Task: estimate the r2SCAN result for near-interfacial V_O defect with one N atom added, a-HfO2 on a-SiO2 (z = 0.3 Å into amorphous HfO2, with z = 0 at interface 1) (remark: one site in one model; a lower structure may be missing; not checked against measurements).
Answer: binding energy (positive if bound) relative to a free N atom (charge +2 before and after) 1.21 eV, binding energy (positive if bound) relative to a free N atom (Fermi level at the VBM of amorphous HfO2) 1.21 eV and binding energy (positive if bound) relative to a free N atom (Fermi level at mid-gap of amorphous HfO2) 6.15 eV

Q: What does HISS give for near-interfacial V_O defect with one N atom added, a-ZrO2 on a-SiO2 (z = 1.2 Å into amorphous ZrO2, with z = 0 at interface 1) (remark: one site in one model; not checked against measurements)?
A: The binding energy (positive if bound) relative to a free N atom (charge 0 before and after) is 5.64 eV and the binding energy (positive if bound) relative to a free N atom (Fermi level at the CBM of amorphous ZrO2) is 8.92 eV.